r2SCAN run on neptunium antimonide (Np2Sb) (P63/mmc) finished: interband ε2 at 3 eV = 19, interband ε2 at 5 eV = 15
r2SCAN+rVV10 run on C8H7NS (P21) finished: density-of-states mass of conduction electrons = 2.6 m_e, CB effective density of states at 300 K = 1.1e+20 per cm³, energy offset of the second conduction band from the first = 0.34 eV, hole mass = 5.4 m_e, mdh* = 6.1 m_e, VB effective density of states at 300 K = 3.8e+20 per cm³